Computed values

zinc-blende SnGe(110) (4.3 Å film, hydrogen-capped) was studied in PBEsol, where its E_vac − E_CBM equals 3.38 eV. Within r2SCAN+D4, Ga3AlN3P [Cm] is found to have an E_form of -0.63 eV per atom. SnInAgCu(11-20) [P3m1] (6.4 Å film) was studied in PBEsol, where its N(E) within ~0.2 eV of E_F equals 0.399 states/eV per atom. Sb substituting for Pt in TiPtS2Se2 [P-3m1] (1 in 4) was studied in rev-vdW-DF2 (remark: doubtful), where its N(E) within ~0.4 eV of E_F equals 0.306 states/eV per atom. Within LDA, Zn substituting for Sb (site 1 of 3) in BiSb3Se3Te3 [Cm] (1 in 9) (remark: doubtful: it includes the strain energy of another functional's geometry) is found to have an energy of substitution of 0.28 eV. A neutral H interstitial in Mo4S7Se [P3m1] (48-atom cell, from the pure elements) was studied in LDA (remark: doubtful: it includes the strain energy of another functional's geometry), where its defect formation energy equals 1.31 eV. Within r2SCAN, an Al-for-Co substitution in Ti₂NiCoO₆ [R3] (1 in 4) (remark: doubtful: it includes the strain energy of another functional's geometry) is found to have an energy of substitution of -3.66 eV. Sn₂SbBr(11-20) [P-6m2] (8.5 Å film) was studied in PBEsol, where its mean nearest-neighbor separation equals 2.952 angstrom, its vertical distance between the film's topmost and bottommost nuclei equals 6.616 angstrom and its minimum interatomic distance equals 2.900 angstrom. Within PET-OMat-S (machine-learned potential), ZnCd₂MgTeS₃ [P1] is found to have an atomic volume of 26.1 Å^3/atom. ZrTiSi4 [Amm2] was studied in PBE, where its calculated energy gap equals 0.00 eV. A P-for-S substitution (site 3 of 4) in ZrHfS₄ [P-3m1] (1 in 24) was studied in HSE06, where its calculated HOMO-LUMO gap equals 0.000 eV. A neutral missing Cu atom in Al₄Cu [Immm] (35-atom cell) was studied in optB88-vdW, where its N(E) within ~0.4 eV of E_F equals 0.401 states/eV per atom.